Calculated properties

LaAu4In2 [I4/mmm]
functional: HSE06
density of states within about 0.2 eV of the Fermi energy: 0.273 states/eV per atom

Lu$_{4}$Sb$_{3}$Se [Pmm2]
functional: r2SCAN
density of states within about 0.2 eV of the Fermi energy: 0.308 states/eV per atom

AsIn [P6$_{3}$/mmc]
functional: LDA (VWN)
density of states within about 0.2 eV of the Fermi energy: 0.411 states/eV per atom
mean Fermi velocity ⟨v$_{F}$⟩: 7.660 10⁵ m/s

Bi$_{8}$CdZn [P$\bar{1}$]
functional: PBEsol
remark: doubtful
density of states within about 0.2 eV of the Fermi energy: 0.361 states/eV per atom

Cu$_{6}$GaSb [Pmm2]
functional: r2SCAN+rVV10
density of states within about 0.2 eV of the Fermi energy: 0.259 states/eV per atom

AuEu [Cmcm], under biaxial strain of +1.6% in the (001) plane
functional: r2SCAN
density of states within about 0.2 eV of the Fermi energy: 1.153 states/eV per atom
mean Fermi velocity ⟨v$_{F}$⟩: 2.680 10⁵ m/s
spin polarization ratio near the Fermi energy: 56.13 %
largest local magnetic moment (spin contribution): 6.560 Bohr magnetons
E$_{strained}$ − E$_{unstrained}$: 2.068 meV atom⁻¹
average in-plane stress (tensile positive): 0.877 GPa

BaCaN4 [C2], +3% shear strain between [001] and [010]
functional: r2SCAN
density of states within about 0.2 eV of the Fermi energy: 0.444 states/eV per atom
E$_{strained}$ − E$_{unstrained}$: 1.626 meV atom⁻¹
τ: 1.091 GPa

SZr$_{2}$ [P6$_{3}$/mmc]
functional: OFR2
density of states within about 0.2 eV of the Fermi energy: 0.417 states/eV per atom